First-principles data

According to DFT-HSE06, BaPb2F6 in Immm has a ΔH_f of -2.9 eV atom⁻¹.
According to DFT-r2SCAN, CaMgCu2As2 in P-3m1 has a ΔH_f of -0.7 eV atom⁻¹.
According to r²SCAN+rVV10, XeO2F2 in Cmcm has a ΔH_f of 0.1 eV atom⁻¹.
At the DFT-r2SCAN level, TiMoB2O8 in Pmma (no spin) shows a ΔH_f of -2.5 eV atom⁻¹.
According to r²SCAN+rVV10, Y2S3 in Ia-3 (no spin) has a ΔH_f of -2.4 eV atom⁻¹. In experiments on Y2S3 (P21/m), the formation enthalpy is -1180 kJ/mol (298 K).
At the r²SCAN+rVV10 level, KBa3SrBi3 in P6_322 shows a ΔH_f of -1.0 eV atom⁻¹.
At the DFT-r2SCAN level, RuCu2Be3 in P-3m1 shows a ΔH_f of -0.2 eV atom⁻¹.
At the rev-vdW-DF2 level, SnClF in P2_1/m shows a ΔH_f of -1.8 eV atom⁻¹.